| compound | system | theory | remark | ¹⁷O quadrupole coupling C_Q (eQV_zz/h) [MHz] |
|---|---|---|---|---|
| low-density amorphous InGaZnO4 (5.24 g/cm³) | O atom (bonded to 1 In, 1 Ga and 1 Zn; 3.24 Å from the defect) at interstitial H (charge +1; as a hydroxyl; nearest metals Ga at 2.4 Å, Ga at 2.5 Å, Zn at 2.9 Å, Zn at 3.1 Å and Ga at 3.2 Å) | LAK on r2SCAN geometries | such values missed their lab check; a learned potential made the glass | 4.70 |